Simulation summary

A sulfur-on-oxygen substitution (SO) in tetragonal Ba2Y2Ge2O (#139) (substituted fraction x = 1/5) was studied in hybrid DFT (HSE06), where its substitution energy E_sub equals 2.60 eV.

Within DFT (r2SCAN), a gold-on-mercury substitution (AuHg) in rhombohedral Na3HgF6 (#146) (substituted fraction x = 1/4) is found to have a substitution energy E_sub of -0.73 eV.

Within DFT-PBEsol, a magnesium-on-indium substitution (MgIn) (next to 2 As and 2 P) in tetragonal In5GaP4As2 (#115) (substituted fraction x = 1/10) is found to have a substitution energy E_sub of 0.09 eV.

Within DFT (r2SCAN), an indium-on-zinc substitution (InZn) in tetragonal AuCu4Zn4 (#139) (substituted fraction x = 1/12) (remark: doubtful) is found to have a substitution energy E_sub of 0.55 eV.

Within r²SCAN+SOC, Zr substituting for W (site 1 of 2) in TaW2MoP4 (P3m1) (1 in 8) (remark: doubtful: it includes the strain energy of another functional's geometry) is found to have a substitution energy E_sub of -2.04 eV.

Within DFT-PBEsol, a cadmium-on-magnesium substitution (CdMg) (site 1 of 4) in tetragonal Mg9In2Al (#123) (substituted fraction x = 1/36) is found to have a substitution energy E_sub of -0.11 eV.

An antimony-on-tin substitution (SbSn) in tetragonal HfPd9Sn2 (#123) (substituted fraction x = 1/4) was studied in DFT-PBEsol, where its substitution energy E_sub equals 0.57 eV.

An indium-on-cadmium substitution (InCd) (next to 4 Te) in triclinic Cd3Hg2STe4 (#1) (substituted fraction x = 1/9) was studied in rev-vdW-DF2 (remark: doubtful: it includes the strain energy of another functional's geometry), where its substitution energy E_sub equals 0.53 eV.

Within MACE-MPA-0+D3(BJ) (machine-learned potential), a silver-on-zinc substitution (AgZn) in tetragonal SrZn2P2 (#139) (substituted fraction x = 1/10) is found to have a substitution energy E_sub of 0.37 eV.

Within hybrid DFT (HSE06), a gallium-on-gold substitution (GaAu) in tetragonal AuGeAs2 (#122) (substituted fraction x = 1/8) is found to have a substitution energy E_sub of -1.33 eV.

Ag substituting for Mg (next to 4 Mg and 12 Zn) in Mg3IrZn8 (P3m1) (1 in 9) was studied in MS-B86bl (remark: doubtful: it includes the strain energy of another functional's geometry), where its substitution energy E_sub equals -0.10 eV.

A bromine-on-sulfur substitution (BrS) in orthorhombic Pd3S (#63) (substituted fraction x = 1/8) was studied in hybrid DFT (HSE06), where its substitution energy E_sub equals 1.71 eV.